Formula; Space group; Theory; Remark; Result
ordered Zr0.5Ti0.5N; P4/mmm; DFT (r2SCAN); -; "L* 89; CIELAB a* (+ red, − green) -5; b* 48; colour coordinate C* (CIELAB) 48"
TiCuGeAs; P4/nmm; DFT (r2SCAN); -; "average QTAIM atomic volume of Ti 10.5 Å³; average QTAIM atomic volume of Cu 12.0 Å³; average QTAIM atomic volume of Ge 17.8 Å³; average QTAIM atomic volume of As 20.3 Å³"
Mn2V3Te8; C2/m; r2SCAN+rVV10; -; "partial DOS of Mn 3d states at EF per eV and Mn atom 0.15; partial DOS of V 3d states at EF per eV and V atom 0.97; partial DOS of Te 5s states at EF per eV and Te atom 0.011; partial DOS of Te 5p states at EF per eV and Te atom 0.31"
Nb4AgSnC2; P-6m2; DFT (r2SCAN); metallic, and in good metals electrons carry most of the heat; "Pugh's ratio B/G 2.49; longitudinal speed of sound 5.56 km/s; S-wave velocity VS 2.84 km/s; average speed of sound 3.19 km/s; Debye temperature θD 380 K; κL,min 1.0 W/mK"